Computed values

gaseous CH2F2⁺, doublet, cation of: difluoromethane by ωB97X-D3(BJ) → E_ZPE 0.731 eV, lowest harmonic frequency 599 cm-1, harmonic wavenumber of the highest-frequency mode 2515 cm-1
ferroelectric LiTaO₃ (R3c, rhombohedral), substitutional germanium on the lithium site by r²SCAN with HSE06 band edges (remark: a further charge may be stable) → upper limit of the stable charge-state range 3 e, minimum stable charge state 1 e
a-InGaZnO₄ model prepared by cooling at 270 K/ps, Ga atom (bonded to 4 O; 3.30 Å from the defect) at an O vacancy holding two H (charge +2; as one H on metal and a hydroxyl; the missing O was bonded to 1 In, 1 Ga and 2 Zn; nearest metals Ga at 1.8 Å, In at 2.1 Å, Zn at 2.4 Å, Zn at 2.5 Å and In at 3.5 Å) by HSE06 on r²SCAN geometries (remark: such values missed their lab check; a learned potential made the glass; the sign means little, as η is near 1) → nuclear quadrupole coupling constant C_Q of ⁷¹Ga -7.1 MHz
Ti(NH₂)I₂ on N/Ti-terminated TiN(100) by optB88-vdW//rev-vdW-DF2 (remark: the same calculation in rev-vdW-DF2 missed its lab check) → formation energy w.r.t. Ti(s) + HI(g) + NH₃(g) + H₂(g) -5.60 eV
polar Pca2₁ ZrO₂ containing Sc on 6.25% of cation sites together with compensating O-site vacancies on 1.56% of O sites, biaxially strained (-3%) (111) film, single Zr₃₀Sc₂O₆₃ SQS, coherent polarization reversal through the tetragonal structure by r²SCAN+rVV10 (remark: not checked against measurements; the path passes a structure below both polar states) → energy barrier for polarization reversal 15.4 meV per formula unit
zinc-blende Si₀.₅Ge₀.₅, substitutional zinc on the silicon site, alloy with ordered site occupancies, energetically preferred defect structure taken separately for each charge by HSE06 (remark: not checked against measurements) → change in defect formation energy at -1.5% volumetric strain under hydrostatic deformation, charge state -2, Fermi level at the VBM 30 meV, change in defect formation energy at +1.5% volumetric strain under hydrostatic deformation, charge state -2, Fermi level at the VBM -33 meV, formation energy shift for q = -2 at E_F = E_V under -2% in-plane biaxial strain on (001), energetically preferred orientation -156 meV, formation energy shift for q = -2 at E_F = E_V under +2% in-plane biaxial strain on (001), energetically preferred orientation -413 meV, change in defect formation energy at -1% strain under uniaxial stress along [110] for charge state -2, most favorable orientation, Fermi level at the VBM -131 meV, change in defect formation energy at +1% strain under uniaxial stress along [110] for charge state -2, most favorable orientation, Fermi level at the VBM -97 meV
gaseous ScBr3, name: scandium tribromide by ωB97X-D3(BJ) → E_ZPE 0.075 eV
the gas-phase oxidative addition W(CO)5 + NH3 → WH(NH2)(CO)5 by r²SCAN-D4//ωB97X-D3(BJ) (remark: the same calculation in ωB97M-V missed its lab check on activation energies) → ΔH‡(298 K) relative to separated reactants on the singlet surface 76.6 kJ/mol